Computed values

| Compound | Symmetry | Case | Method | Remark | Result |
|---|---|---|---|---|---|
| BaCl2·H2O | Pnma | Cl_O | HSE | - | transition level above valence band (+1/-1) 2.82 eV; transition level below conduction band (+1/-1) 3.80 eV |
| NaBS2O8 | P2/c | V_B | r2SCAN with HSE06 band edges | further charges may be stable | transition level above valence band (+1/0) 1.13 eV; transition level below conduction band (+1/0) 7.12 eV; transition level above valence band (-2/-3) 4.99 eV; transition level below conduction band (-2/-3) 3.26 eV |